r2SCAN predicts that In-Ga-Mg-O in the amorphous phase, cation composition In:Ga:Mg = 1:1:1 (remark: a learned potential made the glass; not checked against measurements) has a percentage of In atoms with coordination number 4 of 4 %, a percentage of In atoms with coordination number 5 of 52 %, a percentage of In atoms with coordination number 6 of 43 % and a percentage of In atoms with coordination number 7 of 1 %.